| formula | space group | case | method | result |
|---|---|---|---|---|
| C5H5BrNO4Re | P-1 | at 2 GPa | HSE06+D3(BJ) | lowest Γ-point phonon frequency excluding acoustic modes (imaginary reported as negative) 27.04 cm⁻¹ |
| tetragonal WTa$_2$Ge$_2$ | P4/mbm, tetragonal | (001) plane strained biaxially by +1.5% | PET-OMAD-S (machine-learned potential) | elastic strain energy 5.994 meV per atom; average in-plane normal stress (+ tensile, − compressive) 3.961 GPa |
| Rb2PdH6 | Fm-3m | - | PBEsol+DMFT | max. long-lived d moment (PM state) 0.027 Bohr magnetons; highest instantaneous on-site magnetic moment of the d electrons 0.834 Bohr magnetons |
| Co2PdFe9 | P4/mmm | - | SevenNet-0 (machine-learned potential) | E$_{form}$ -0.09 eV per atom |